First-principles data

aqueous Si–N bond cleavage by HF and H3O⁺ at a Si(NH2)-NH corner site of the Si4(NH)6 cage model of silicon nitride (other corners H-terminated), 3 additional explicit water molecules, 1 M preassociated etchant, direct pathway without adduct formation by ωB97M-V/SMD//B3LYP-D4 (remark: this method missed its lab check; ωB97M-V's Si-N barriers are far below those from measured etch rates) → overall free-energy barrier ΔG‡ (25 °C, largest climb from the reactants or any earlier minimum) 13.5 kJ/mol, common logarithm of the transition-state theory (TST) rate per bond per second with 1 molar pre-associated etchant at 25 °C 10.4
C2H5/Rh(111), 1.01 nm² of surface per periodic cell by r2SCAN+rVV10//rev-vdW-DF2 (remark: the slab's lower magnetic state isn't used) → mean energy of formation per adsorbate from CH4(g) and H2(g) at 7.0 per nm² 1.19 eV, mean energy of formation per adsorbate from CH4(g) and H2(g) at 7.9 per nm² 1.38 eV, mean energy of formation per adsorbate from CH4(g) and H2(g) at 8.9 per nm² 1.62 eV
gas-phase oxidative addition of NH3 to W(CO)5 to form WH(NH2)(CO)5 by transition-state theory with Eckart tunneling on ωB97M-V//ωB97X-D3(BJ) (remark: this method missed its lab check on rates; may be far slower at low pressure; the pair may be trapped as a complex) → base-10 logarithm of the high-pressure-limit probability of reaction per collision at 100 °C -14.6, base-10 logarithm of the high-pressure-limit probability of reaction per collision at 200 °C -12.4, base-10 logarithm of the high-pressure-limit probability of reaction per collision at 300 °C -10.9, base-10 logarithm of the high-pressure-limit probability of reaction per collision at 400 °C -9.7
TiN(111) with a monolayer of O occupying the next N sites and an H:O ratio of 1:3 in that layer, versus amorphous SiO2 with 4.1 OH per nm², initial uptake of tricarbonyl(1,3-cyclohexadiene)ruthenium with no inhibitor, precursor gas at 10 Pa by transition-state theory on optB88-vdW//r2SCAN+rVV10 (no better than guessing on published processes) (remark: r2SCAN+rVV10 missed its lab check on sticking probabilities; first steps on ideal surfaces, not a film's selectivity; one patch of a glass that a learned potential made; the limits are for a further step that takes 1 s or no time; the slab has a lower form; this approach missed its lab check on selectivity; uptake on SiO2 may be too low) → lower limit of log10 of the uptake rate on oxidized TiN over that on SiO2 at 150 °C -10.4, lower limit of log10 of the uptake rate on oxidized TiN over that on SiO2 at 250 °C -8.1, lower limit of log10 of the uptake rate on oxidized TiN over that on SiO2 at 350 °C -6.4, upper end of the estimated range of log10 of the oxidized TiN to SiO2 uptake rate ratio at 150 °C -1.9, upper end of the estimated range of log10 of the oxidized TiN to SiO2 uptake rate ratio at 250 °C 0.4, upper end of the estimated range of log10 of the oxidized TiN to SiO2 uptake rate ratio at 350 °C 0.5
isolated system of one neutral bromine atom and one neutral tin atom, lowest electronic state found, relative to the separated-atom limit by scalar-relativistic MP2 (remark: not checked against measurements) → interaction energy at a separation of 0.9 Å 326.9 eV, interaction energy at a separation of 1 Å 204.7 eV, interaction energy at a separation of 1.1 Å 131.9 eV, interaction energy at a separation of 1.2 Å 86.78 eV, interaction energy at a separation of 1.3 Å 57.62 eV, interaction energy at a separation of 1.4 Å 38.04 eV
fluorinated monoclinic HfO2(-111), with 18.3 F per nm² by HSE06//r2SCAN+rVV10 (remark: the surface is metastable, as it has a lower form; a thin slab's edges, which may be those of its other face) → VBM energy with respect to the vacuum level -10.54 eV, CBM vs. vacuum -4.21 eV
gas-phase reaction Al(N(CH3)2)Br2 → AlHBr2 + CH3NCH2 by transition-state theory on r2SCAN-D4//PBE0-D3(BJ) with Lindemann falloff (remark: the same calculation in ωB97M-V missed its lab check on main-group rates; the saddle lies below the separated products) → log₁₀ of the unimolecular rate constant k_uni (s⁻¹) at 300 °C in 100 Pa of N2 -0.4
gaseous AlMe(Me-amd), name: (N,N'-dimethylacetamidinato)(methyl)aluminium by ωB97X-D3(BJ) → distance from the aluminum centre to a ligand carbon atom 1.971 Å, distance from the aluminum centre to a ligand nitrogen atom 1.948 Å, C-Al-N bond angle (min.) 114 deg, maximum C-Al-N angle 115 deg, θ_N-Al-N 68 deg